Calculated properties

| Formula | Space group | Functional | Result |
|---|---|---|---|
| CaMg5Sb4 | P-3m1 | r2SCAN meta-GGA | hole mass (harmonic mean over directions) 0.237 m_e; shear modulus (Hill average) 21.79 GPa; Young's modulus (Hill average) 56.26 GPa; elastic constant C11 81.87 GPa; elastic constant C12 37.12 GPa |
| Cu2HgTiTe4 | I-42m | PET-OMAD-S (machine-learned potential) | shear modulus (Hill average) 8.55 GPa; Young's modulus (Hill average) 24.33 GPa; elastic constant C11 59.29 GPa; elastic constant C12 48.54 GPa; elastic constant C13 49.85 GPa; elastic constant C33 64.94 GPa |